When neutral interstitial sulfur (S_i) in Pt5S3Se6Te (space group P3m1) (supercell size: 45 atoms) is calculated with LDA, the average DOS within approximately ±0.4 eV of the Fermi level is 0.258 states/eV per atom.

When neutral interstitial carbon (C_i) in Ag15Pt (space group P-6m2) (supercell size: 32 atoms) is calculated with r2SCAN, the average DOS within approximately ±0.4 eV of the Fermi level is 0.261 states/eV per atom.

We ran LDA on the Al2Ga4Ca3 (010) surface (space group C2/m) (film 4.4 angstroms in thickness) and found that its workfunction is 2.67 eV.

We ran r2SCAN+SOC on a phosphorus-on-selenium substitution (PSe) in Bi2Ni3Se2 (space group I213) (substitution level 1/8) and found that its average DOS within approximately ±0.4 eV of the Fermi level is 0.437 states/eV per atom.

We ran HSEsol on the W3Ti (010) surface (space group Immm) (film 8.9 angstroms in thickness) and found that its workfunction is 4.94 eV.

When a cerium-on-yttrium substitution (CeY) in ThSi2-type yttrium disilicide (substitution level 1/10) is calculated with r2SCAN, the length of lattice vector a is 4.024 Å, the c-axis lattice parameter is 14.25 Å, the ⟨d⟩ from the doped site to its 12 NNs is 3.098 Å and the ΔV_atom/V_atom is 0.237 %.

We ran HISS on the CrTaN (10-10) surface (space group P31m) (film 4.4 angstroms in thickness) and found that its computed bandgap is 0.00 eV.

We ran LDA on SnSrBa3S5 (space group Cm) (remark: doubtful: the cell and its end members may not have kept one structure) and found that its formation energy referenced to the I4/m phases of Sr4SnS5 and Ba4SnS5 is 7.031 meV/atom.

We ran HSE06 on a 2D slab of GaSe (gallium(II) selenide) and found that its computed largest spacing between adjacent energy levels near the Fermi level is 2.747 eV and its computed gap between the highest occupied and lowest unoccupied levels is 2.747 eV.

We ran r2SCAN+D3(BJ) on a selenium-on-bromine substitution (SeBr) (6-fold site) in LiRbBr2 (space group P4/nmm) (substitution level 1/16) and found that its net spin magnetisation per cell is 1 Bohr magnetons and its highest spin magnetic moment among all atomic sites is 0.577 Bohr magnetons.

We ran PBEsol+D3 on As substituting for S in BaAl2S2Se2 (space group Cccm) (1 in 8) (remark: doubtful: it includes the strain energy of another functional's geometry) and found that its ΔE_sub is 3.07 eV.

We ran PET-MAD-S 1.6 (machine-learned potential) on the Zn6Au2Pd (100) surface (space group C2/m) (film 8.3 angstroms in thickness) and found that its surface formation energy is 1.15 J/m2.

When the ZnSnSbBi (11-20) surface (space group R3m) (film 4.5 angstroms in thickness) is calculated with PBEsol, the computed direct gap E_g,dir is 0.753 eV.

We ran PBEsol on MgLaCuZn (space group F-43m) (remark: without LO-TO splitting) and found that its highest optical phonon frequency at Γ is 202 cm-1.

When the (110) surface of In5S7 (space group C2/m) (7.2 Å film) is calculated with PBEsol+D3(BJ), the ionization potential (IP) is 5.09 eV.

When V3SrO8 (space group C2/m) is calculated with HSE06, the highest spin magnetic moment among all atomic sites is 0.828 Bohr magnetons.